Computed values

Compound	Space group	System	Functional	Remark	Result
Sn6Pd4La	I-42m	(001)-oriented surface, 15.0 Å slab	HISS	doubtful: it includes the strain energy of another functional's geometry	surface formation energy 0.59 J m⁻²
La3SbO3	C2/m	Ge_Sb, 16.7% Ge doping	r2SCAN meta-GGA	doubtful	total spin magnetic moment of the cell 0.333 μ_B; maximum local spin moment 0.078 μ_B
RuSr2LiO6	I4/m	(100)-oriented surface, 5.4 Å slab	HSE06 hybrid DFT	doubtful: it includes the strain energy of another functional's geometry	surface formation energy 0.48 J m⁻²
Ga2Au2Y	I4/mmm	-	PET-MAD-S 1.6 (machine-learned potential)	-	average volume per atom 19.6 Å³/atom
In5TiSc4	P4/mmm	(110)-oriented surface, 8.8 Å slab	HISS	-	total magnetic moment per atom 0.02 μB per atom
Fe4Pt5	I4/mmm	-	MS1	doubtful: it includes the strain energy of another functional's geometry	enthalpy of formation -0.24 eV atom⁻¹
CuAu3	Pmmn	(100)-oriented surface, 11.6 Å slab	DFT (PBEsol)	-	surface formation energy 1.05 J m⁻²
zinc titanium nitride	I-42d	neutral V_Zn, 40 atoms per supercell	AM05	-	total spin magnetic moment of the cell 1.996 μ_B; maximum local spin moment 0.276 μ_B